First-principles data

Formula; Symmetry; Theory; Remark; Mixing enthalpy with respect to Fm-3m Rb2TeCl6 and Fm-3m Rb2TeBr6 [meV atom⁻¹]
tetragonal Rb2TeBrCl5; I4mm; DFT-LDA; doubtful: the cell and its end members may not have kept one structure; 3.579